Computed values

compound; symmetry; functional; result
PrPt4In; F-43m; r2SCAN; "average QTAIM charge of Pr 1.70 e; average QTAIM charge of Pt -0.59 e; average QTAIM charge of In 0.68 e"
Heusler LiAg2Sn; -; r2SCAN; "imaginary part of the dielectric constant due to interband transitions at 0.5 eV 30; imaginary part of the dielectric constant due to interband transitions at 0.75 eV 19; imaginary part of the dielectric constant due to interband transitions at 1 eV 6.6; imaginary part of the dielectric constant due to interband transitions at 1.25 eV 3.1; imaginary part of the dielectric constant due to interband transitions at 1.5 eV 1.8; imaginary part of the dielectric constant due to interband transitions at 2 eV 4.0"
ordered Rb0.5K0.375Li0.125Br; R-3m; r2SCAN+rVV10; "electron density-of-states effective mass 0.39 mₑ; conduction band effective density of states Nc at 300 K 6.1e+18 cm⁻³; CB1–CB2 separation 1.12 eV; hole mass 3.3 mₑ; density of states effective mass of holes 5.1 mₑ; Nv at 300 K 2.9e+20 cm⁻³"
Sc3Rh2PdSn3; P-62m; r2SCAN; "Sc 3d PDOS at EF (states/eV/Sc atom) 0.32; Rh 4d PDOS at EF (states/eV/Rh atom) 0.24; Pd 4d PDOS at EF (states/eV/Pd atom) 0.054; Sn 5s PDOS at EF (states/eV/Sn atom) 0.010; Sn 5p PDOS at EF (states/eV/Sn atom) 0.18"
ScMn6Si6; P6/mmm; r2SCAN; "plasma frequency 2.00 eV; RMS Fermi velocity 3.09 ×10⁵ m/s; resistivity–mean free path product (ρλ) 39.5 ×10⁻¹⁶ Ω m²; min. plasma freq. 1.32 eV; maximum Drude plasma frequency 2.27 eV; ρ0λ along the best axis 31.3 ×10⁻¹⁶ Ω m²"
Na2Pb(CO3)2; R-3; r2SCAN; enthalpy of formation -1.68 eV per atom
Rb2Mg2O3; P21/c; r2SCAN; "average QTAIM charge of Rb 0.77 e; average QTAIM charge of Mg 1.72 e; average QTAIM charge of O -1.66 e"
MnGa2AlS6; C2/c; r2SCAN; magnetic moment 0.00 μB per atom
NaCrV2O7; C2; r2SCAN+U; "energy above the hull (EAH) 10 meV atom⁻¹; mass per unit volume 3.51 g/cm³"
MgRuNbO6; P42nm; r2SCAN; "me* in the ab plane 3.2 mₑ; electron effective mass along [001] 7.3 mₑ"
Cs3U2NpSe9; P-3m1; r2SCAN+rVV10; "m(U) 1.29 Bohr magnetons; m(Np) 2.89 Bohr magnetons"
Y3MgZn4; R-3m; r2SCAN; "imaginary part of the dielectric constant due to interband transitions at 3 eV 13; imaginary part of the dielectric constant due to interband transitions at 5 eV 4.8"